crystal  system  theory  remark  layer-averaged cation Bader charge (cation layer 1) [e]  layer-averaged cation Bader charge (cation layer 2) [e]  layer-averaged cation Bader charge (cation layer 3) [e]  layer-averaged cation Bader charge (cation layer 4) [e]  layer-averaged cation Bader charge (cation layer 5) [e]  layer-averaged cation Bader charge (cation layer 6) [e]
a shorted capacitor of polar (Pca21) Hf0.5Zr0.5O2 (001) between Ti-ended TiN(111) electrodes  8 cation planes thick, ordered alloy, rock-salt TiN strained to fit the film, abrupt single-domain model, polarization counted from cubic fluorite, polarized from bottom to top, with one added O atom between cation planes 1 and 2 from the bottom, one per 79 Å², neutral cell, planes counted from the interface that the polarization points away from  r2SCAN+rVV10  not checked against measurements; the film became distorted at an interface  2.30  2.66  2.68  2.67  2.67  2.65